Simulation summary

r2SCAN (CP2K, on a learned potential's structure, mesh ang: 32, transmission mesh ang: 130) gives the Ru (10-12) grain boundary with O at interstitial site 1 a specific resistance of 0.7274 fΩ m².